[r2SCAN+U] tetragonal Ba₄Sr₄PbFe₄Hf₂O₁₆Br₆ in P-4m2: G-modulus = 28 GPa, modulus of elasticity = 71 GPa
[r2SCAN meta-GGA] rhombohedral CaNiAl₄As₂ in R-3m, spin-orbit: if heavy: ρ(300 K) for 8 nm × 8 nm wire (r2SCAN, SOC-corrected where applicable) = 41.4 μΩ·cm
[r2SCAN meta-GGA] orthorhombic MgNbB₄ in Pmmm: G-modulus = 212 GPa, modulus of elasticity = 485 GPa
[r2SCAN meta-GGA] CsF in P63/mmc: crystallographic density Dx = 4.72 g/cc, signed distance to the hull of all other phases (positive above) = 8 meV per atom, energy of cohesion = 3.63 eV per atom [experimental value: CsF (Fm-3m): density = 4.64 g/cm³ (single crystal), cohesive energy = 171.5 kcal/mol, or 3.718 eV per atom]
[r2SCAN+rVV10] orthorhombic K₂AuBi in Cmcm: calculated bandgap = 1.21 eV
[r2SCAN+rVV10] triclinic Sr₂B₆O₁₁ in P-1: static dielectric constant κ = 5.0
[HSE06 hybrid DFT] tetragonal ZnIn₂SnAs₄ in I-4: calculated bandgap = 0.55 eV
[r2SCAN meta-GGA] rhombohedral indium(II) sulfide (InS) in R3m: E_f = -0.60 eV per atom [experimental value: InS (Pnnm): formation enthalpy = -138.1 kJ/mol (298.15 K)]
[r2SCAN meta-GGA] orthorhombic Ac₃C₄ in Cmmm, (1 1 0) facet: specific surface energy = 0.75 J m⁻²
[r2SCAN meta-GGA] monoclinic ZnSnSbP in Cc: e-ph coupling parameter for 0.1 doped holes per atom using the r²SCAN functional = 0.40, Allen–Dynes log-average phonon frequency (0.1 holes/atom, r2SCAN) = 11.8 meV, Tc (anisotropic, r2SCAN, 0.1 holes/atom) = 0.5 K, r2SCAN superconducting transition temperature at a doping of 0.1 holes per atom = 0.5 K
[r2SCAN, for the best-conducting or the mean polarisation] rutile NbO2 in P42/mnm: Epl of the lowest plasmon mode (best-conducting or average polarization) = 2.95 eV
[r2SCAN+rVV10] orthorhombic ordered Mg₀.₇₅Cd₀.₂₅Sb₂ in C222, temperature: 300: LTC in the direction of easiest heat flow at room temperature from the phonon Boltzmann equation at the r2SCAN level = 2.61 W/(m K), mean κ_lat at room temperature with no phonon–isotope scattering (r2SCAN phonon BTE) = 2.13 W/(m K), r2SCAN BTE 4ph share of heat-carrying phonon scattering at room temperature = 11.9 %, r2SCAN BTE mean free path Λ50 at 50% thermal conductivity accumulation at room temperature = 58.6 nm, BTE-calculated LTC along the a axis at room temperature using r2SCAN = 2.14 W/(m K), phonon thermal conductivity along b at room temperature from r²SCAN Boltzmann transport calculations = 1.59 W/(m K)
[r2SCAN+D4] pilsenite (Bi₄Te₃): crystallographic density Dx = 8.03 g/cc, signed distance to the hull of all other phases (positive above) = 15 meV per atom, Fermi-level density of states = 0.006 per eV per atom [experimental value: density = 8.45 g/cm³ (pilsenite)]
[HSE06 hybrid DFT] orthorhombic Cs₅GeAs₃ in Pnma: magnetization M = 0.00 μ_B/atom
[r2SCAN meta-GGA] InN in Pa-3: G-modulus = 61 GPa, modulus of elasticity = 159 GPa
[r2SCAN meta-GGA] tetragonal SrPd₂Al₂ in I4/mmm: mean atomic volume = 20.6 A^3/atom